Simulation summary

* COOH adsorbed on Ru(10-15) precovered with 1.2 dmbd per nm², 1.69 nm² cell, dmbd: 2,3-dimethylbutadiene: rev-vdW-DF2 nearest surface Ru distance from adsorbate O 2.12 angstrom, nearest surface Ru distance from adsorbate C 2.04 angstrom, longest O–C bond in the adsorbed species 1.35 angstrom, O-H bond length of the adsorbed species 0.98 angstrom